First-principles data

Crystal & Symmetry & Case & Functional & Result & measured \\
\hline
rhombohedral AlInO$_3$ & R3c & - & PBEsol & V/N 10.2 Å³/atom & - \\
ordered Ba$_{0.5}$Ca$_{0.5}$MoO$_4$ & I$\bar{4}$ & - & PBEsol & theoretical energy gap 3.61 eV & - \\
Pb2ZrTiO6 & I4mm & N substituting for O (next to 1 Zr), 1 in 18 & B3LYP & theoretical maximum bandgap in the neighbourhood of the Fermi energy 1.494 eV; theoretical E$_{gap}$ (HOMO-LUMO) 0.000 eV; M$_{tot}$ per cell 1 μ_B; largest local spin magnetic moment μ$_{spin}$ 0.643 μ_B & - \\
BN & - & C-for-N substitution in a sheet, 1 out of 16 & vdW-DF-C09 & ionisation energy 5.66 eV & - \\
Y2Te2Se & - & Br substituting for Te in a sheet, 1 in 14 & PBEsol & a-axis lattice constant 4.177 Å; thickness between the outermost atoms 6.921 Å; mean distance between the dopant and its 3 nearest neighbours 2.878 Å; per-atom area change ΔA/A$_0$ -1.088 % & - \\
trigonal BiInAuNi$_2$ & P3m1 & - & PBEsol & ΔE$_f$ -0.08 eV/atom & - \\
cubic GaAl$_3$Li$_4$C$_4$ & P-43m & - & PBEsol & optical anisotropy Δn (n$_e$ − n$_o$) 0.000 & - \\
body-centered cubic Nb (110) & - & slab thickness = 13.9 Å & SevenNet-l3i5 (machine-learned potential) & E$_{surf}$ 1.98 J m⁻² & Nb (Im-3m): mean surface energy = 2.21 J/m² (at melting point, in vacuum, zero creep) \\
gray selenium (Se) & - & neutral H in an interstitial position, supercell of 27 atoms & PBE+D3(BJ) & maximum host-atom displacement Δr$_{max}$ 0.305 Å & - \\
trigonal ZrOS & P3m1 & atomically thin sheet, 2-layer slab & rev-vdW-DF2 & avg. NN distance r$_{NN}$ 2.281 Å; thickness between the outermost atoms 7.665 Å; average interlayer spacing 5.234 Å & - \\
TiMnSi2 & Pmn21 & (100) surface, 3.8 Å film & PBEsol & near-Fermi-level density of states (DOS, window half-width ≈ 0.2 eV) 1.017 states/eV per atom; spin polarization around the Fermi energy 4.61 %; largest local spin magnetic moment μ$_{spin}$ 2.015 μ_B & - \\
trigonal MoW$_3$S$_4$Se$_4$ & P3m1 & neutral Se monovacancy (site 2 of 4), supercell of 36 atoms & HSE06@PBE & theoretical E$_{gap}$ (HOMO-LUMO) 0.799 eV & - \\